{"formula": "melt-quenched amorphous InGaZnO₄ (quench rate 270 K/ps)", "case": "Zn atom (bonded to 4 O at 1.92 to 2.09 Å), defect-free, melt-quenched sample 1", "xc": "HSE06 on r²SCAN geometries", "remark": "such values missed their lab check; a learned potential made the glass", "quadrupole coupling C_Q of ⁶⁷Zn [MHz]": -21.0}
{"formula": "non-crystalline In-Zn oxide of metal composition In:Zn = 1:3", "case": "Zn atom (bonded to 4 O; 3.52 Å from the defect) at an O vacancy (charge +2; the missing O was bonded to 2 In and 2 Zn; nearest metals In at 2.1 Å, Zn at 2.6 Å, Zn at 2.6 Å, In at 2.7 Å and Zn at 3.2 Å)", "xc": "r2SCAN", "remark": "such values missed their lab check; a learned potential made the glass; includes a lasting rearrangement of the glass", "quadrupole coupling C_Q of ⁶⁷Zn [MHz]": -8.8, "field-gradient asymmetry η": 0.54}